Formula; Space group; System; Functional; Remark; Result
ZnInGaO4; R3m; Re on In's site, ordered model, charge +1, 3 unpaired electrons, no free-carrier scattering, averaged over directions; PBEsol (partly with r²SCAN force constants) + T-matrix and Boltzmann transport; "the same calculation in r2SCAN missed its lab check on dopants that give free carriers; the defect's scattering is probably a little low; leaves out scattering by the defect's spin or reorientation; the real, disordered material conducts heat much less well"; defect concentration for a 10% reduction in lattice thermal conductivity at 300 K 1.6e+20 cm^-3
initially unpassivated silicon (111), 2×2 adatom model with rest atoms, after adsorbing 7.8 chlorine atoms per nm²; -; removal of one surface atom as SiCl4(g), A = 1.53 nm² per surface cell; rev-vdW-DF2//r²SCAN+rVV10; "not checked against measurements; a rebuilt layer, which a real surface needn't reach; an upper bound"; minimum removal energy over the sites sampled, any ligands coming from the surface 3.29 eV
aqueous-phase hydrolysis of the Hf-O linkage by water in the Hf(OH)3-OHf(OH)3 cluster representing HfO2; -; hydrolysis in pure water, 2 additional explicit water molecules; PBE0-D3(BJ)/SMD//B3LYP-D4; "this method missed its lab check; the change with temperature is unreliable; the metal has fewer neighbors than in many solids, so may react far more easily than its film; the metal may hold too few waters; ωB97M-V's barriers on metals are below measured ones; forms with a further bridge, which can be much lower, were left out"; "base-10 logarithm of the per-bond Eyring rate (s⁻¹) in neat water at 80 °C 6.2; base-10 logarithm of the per-bond Eyring rate (s⁻¹) in neat water at 160 °C 7.4"
MoO2Br2* dissociation into MoO2Br* and Br* on Si-terminated Mo3Si(110) with 11.8 preadsorbed O atoms per nm²; -; lateral cell area: 1.35 nm²; RPBE//rev-vdW-DF2; "the surface itself rearranges; the layer rearranges into a higher form than its reference, and a lower one may exist; the layer has a lower arrangement that the search missed; the saddle has no imaginary mode on a rigid slab; the reactant is unbound in this method, so this means little"; activation energy (Ea) relative to the adsorbed reactant state 0.37 eV